Computed values

one Cd atom on free-standing monolayer h-BN with a four-atom hole (one N and its three neighbours) / rev-vdW-DF2 on r2SCAN+rVV10 geometries (remark: the same calculation in r2SCAN+rVV10 missed its lab check) / E_sheet + E_free atom − E_sheet+atom at the most stable site 2.65 eV / energy of the lowest-energy site referenced to the adatom on the pristine sheet -2.52 eV
Mo in Im-3m, no. 229, H_i-N_i defect pair, 108-site supercell, pair separation 3.22 Å, 1 common host neighbor, H coordinated by 4 Mo and N by 6 Mo / DFT (r2SCAN) (remark: not checked against measurements; the interaction reaches far, so further shells and periodic images may matter) / binding energy (positive for attraction) 0.037 eV
Cu in Fm-3m, no. 225, pair of substitutional Al and Ti atoms on the Cu sublattice, supercell of 108 sites, pair distance 2.72 Å, ideal sites 2.53 Å apart, 4 shared host neighbours / DFT (r2SCAN) (remark: this method missed its lab check on indium's pairs in Cu and Ag) / binding energy (positive for attraction) -0.126 eV
one Cu atom adsorbed on free-standing monolayer h-BN perforated by a six-atom (one-ring) hole / RPBE on r2SCAN+rVV10 geometries (remark: the same calculation in r2SCAN+rVV10 missed its lab check) / E_sheet + E_free atom − E_sheet+atom at the most stable site 3.34 eV / energy of the lowest-energy site referenced to the adatom on the pristine sheet -3.46 eV
one Mo atom on free-standing graphene with a four-atom hole (one C and its three neighbours) / r2SCAN+rVV10 (remark: this method missed its lab check) / E_sheet + E_free atom − E_sheet+atom at the most stable site 4.92 eV / most favourable site energy per Mo atom relative to bulk Mo 1.07 eV / energy of the lowest-energy site referenced to the adatom on the pristine sheet -4.63 eV
one ruthenium atom on free-standing monolayer 1H-MoS2 with a vacancy of one molybdenum and three of its sulfur neighbours (cut from the upper face) / rev-vdW-DF2 on r2SCAN+rVV10 geometries (remark: the same calculation in r2SCAN+rVV10 missed its lab check) / E_sheet + E_free atom − E_sheet+atom at the most stable site 7.77 eV / transition-state energy for penetration relative to the free atom -6.94 eV / energy of the lowest-energy site referenced to the adatom on the pristine sheet -4.57 eV / transition-state energy for passing through the sheet, relative to an adatom on the pristine sheet -3.74 eV
Al in Fm-3m, no. 225, H_i-O_i defect pair, 108-site cell, pair separation 3.43 Å, no common host neighbours, H with 4 and O with 4 Al neighbours / DFT (r2SCAN) (remark: not checked against measurements) / binding energy (positive for attraction) 0.027 eV
one K atom on free-standing graphene with a divacancy / RPBE on r2SCAN+rVV10 geometries (remark: the same calculation in r2SCAN+rVV10 missed its lab check) / E_sheet + E_free atom − E_sheet+atom at the most stable site 1.81 eV / transition-state energy for penetration relative to the free atom 5.64 eV / energy of the lowest-energy site referenced to the adatom on the pristine sheet -0.92 eV / transition-state energy for passing through the sheet, relative to an adatom on the pristine sheet 6.52 eV